compound  functional  remark  thermodynamic threshold (T = 0 K) [eV]
gas-phase dissociative ionization e⁻ + MoCpMe → MoCp + CH3⁺ + 2 e⁻  r²SCAN-D4//ωB97X-D3(BJ)  not checked against measurements  12.98
reaction Te(NH₂)(g) + e⁻ → Te⁺(g) + NH₂(g) + 2e⁻  r²SCAN-D4//ωB97X-D3(BJ)  not checked against measurements  11.20
F⁻ + SiI₂⁺ ion-pair channel of gas-phase SiFI₂ under electron impact  B2GP-PLYP-D3(BJ)//ωB97X-D3(BJ)  not checked against measurements  9.93
gas-phase electron-impact dissociative ionization e + SnI₂ → SnI⁺ + I + 2e  CCSD(T)//ωB97X-D3(BJ)  not checked against measurements  9.54